Simulation summary

an optimally tuned hybrid with spin-orbit coupling gives Be2 Ga1 N4 P1 (space group Pc, no. 7) a calculated band-gap energy of 7.24 eV.
hybrid DFT (HSE06) predicts that Ga7 La8 O24 Y1 (space group R-3, no. 148) has a calculated band-gap energy of 5.82 eV.
DFT (r2SCAN) gives ordered Hf$_{0.5}$Zr$_{0.5}$O$_{2}$ (space group P2$_{1}$, no. 4) a calculated band-gap energy of 4.27 eV.
DFT (r2SCAN) gives In2Hf4N3 (space group P-3m1) a calculated band-gap energy of 0.00 eV.
hybrid DFT (HSE06) gives K2 S22 Se3 (space group C2, no. 5) a calculated band-gap energy of 2.37 eV.
DFT (r2SCAN) predicts that Na1 O6 Si1 Sr1 Ta1 (space group F-43m, no. 216) has a calculated band-gap energy of 3.81 eV.
hybrid DFT (HSE06) gives KNa3B32P36 (space group P-4m2) a calculated band-gap energy of 2.04 eV.
hybrid DFT (HSE06) gives CeCmO$_{4}$ (space group P4/nmm, no. 129) a calculated band-gap energy of 0.00 eV.
hybrid DFT (HSE06) predicts that Ba3 Cl2 Ho2 O5 (space group I4/mmm, no. 139) (remark: 4f levels left out) has a calculated band-gap energy of 5.16 eV.
hybrid DFT (HSE06) predicts that YGaS2 (space group R-3m) has a calculated band-gap energy of 1.36 eV.
DFT (r2SCAN) gives Ga1 Na3 P2 (space group Ibam, no. 72) a calculated band-gap energy of 1.47 eV.
DFT (r2SCAN) predicts that SrPdSi (space group P213) has a calculated band-gap energy of 0.00 eV.
GW (G₀W₀@r2SCAN) predicts that Al1 Na5 O4 (space group Pmmn, no. 59) has a calculated band-gap energy of 5.49 eV.
hybrid DFT (HSE06) gives Hf5 O13 Y2 (space group P1, no. 1) a calculated band-gap energy of 6.10 eV.
evGW0 gives B2 C1 S1 (space group I-42d, no. 122) a calculated band-gap energy of 2.58 eV.
In the lab, ZnSe (P63mc) shows a band gap of 2.8 eV (wurtzite). an optimally tuned hybrid with spin-orbit coupling gives wurtzite ZnSe (space group P6$_{3}$mc, no. 186) a calculated band-gap energy of 2.92 eV.
hybrid DFT (HSE06) gives Be1 O9 Si4 (space group C2, no. 5) a calculated band-gap energy of 7.57 eV.
r2SCANh gives Ca7 Cu1 O16 Zn8 (space group Pmn2$_{1}$, no. 31) a calculated band-gap energy of 2.62 eV.
hybrid DFT (HSE06) predicts that Cu16 O32 Ti1 Y7 (space group P1, no. 1) has a calculated band-gap energy of 1.64 eV.
DFT (r2SCAN) gives Pd3AuBi2Sb6 (space group R-3) a calculated band-gap energy of 0.00 eV.
hybrid DFT (HSE06) predicts that Cs1 Ga3 Te3 Th3 (space group C2/m, no. 12) has a calculated band-gap energy of 0.00 eV.
hybrid DFT (HSE06) predicts that GdSc15O24 (space group P1) has a calculated band-gap energy of 4.82 eV.
hybrid DFT (HSE06) predicts that LiAg2Mg4In2AlS10 (space group C2) has a calculated band-gap energy of 2.88 eV.
hybrid DFT (HSE06) predicts that Al1 Be3 N4 O1 P1 (space group P2$_{1}$, no. 4) has a calculated band-gap energy of 7.12 eV.
hybrid DFT (HSE06) predicts that In1 K3 Sb2 (space group P2$_{1}$/c, no. 14) has a calculated band-gap energy of 0.89 eV.
an optimally tuned hybrid with spin-orbit coupling predicts that Cd1 Li2 S2 Si1 Te2 (space group C2, no. 5) has a calculated band-gap energy of 3.22 eV.
hybrid DFT (HSE06) predicts that As1 Ga3 S3 (space group Pmn2$_{1}$, no. 31) has a calculated band-gap energy of 2.00 eV.
hybrid DFT (HSE06) predicts that Cu3 La4 Li1 O4 Se4 (space group P-42m, no. 111) has a calculated band-gap energy of 2.95 eV.
DFT (r2SCAN) gives Ba7 Hf1 In4 O24 Ta4 (space group R3m, no. 160) a calculated band-gap energy of 2.22 eV.
hybrid DFT (HSE06) predicts that Mg4 N4 Zr1 (space group P2/c, no. 13) has a calculated band-gap energy of 2.48 eV.
r2SCAN+rVV10 predicts that LiGeO2F (space group Pm) has a calculated band-gap energy of 3.10 eV.
hybrid DFT (HSE06) gives Ge1 S4 Yb2 (space group Pnma, no. 62) a calculated band-gap energy of 1.06 eV.